Calculated properties

| Crystal | System | Method | Remark | C 1s binding energy (referenced to the vacuum level of the adsorbate-free surface, calibrated to one measured line) [eV] |
|---|---|---|---|---|
| α-cristobalite SiO2(101) slab with single (Q3) silanols at a coverage of 4.9 nm⁻² | C atom (in C10H10O3Y; bonded to H, 2 C and Y; C-C 1.41 to 1.42 Å, C-Y 2.61 Å; one of 7 alike) of the adsorbed product of the step O-Y(C5H5)2* + O3 → O-Y(C5H5)(C5H5O3)* (earlier: YCp3 binds at O-H and loses Cp as CpH), coverage 0.61 × 10¹⁴ cm⁻² | r2SCAN ΔSCF on r2SCAN+rVV10 geometries | its lab check passed, but had no case like this; the product may have lower forms | 289.51 |
| HfO2(-111) (monoclinic, hydroxylated, 2.3 terminal OH nm⁻² + 2.3 bridging OH nm⁻²) | C atom (bonded to 3 H and C; one of 6 alike) of intact adsorbed 2,2,6,6-tetramethyl-3,5-heptanedione (enol), coverage 0.57 × 10¹⁴ cm⁻² | PBEsol ΔSCF on r2SCAN+rVV10 geometries | its lab check passed, but had no case like this; at best metastable, as a reacted form is lower | 290.08 |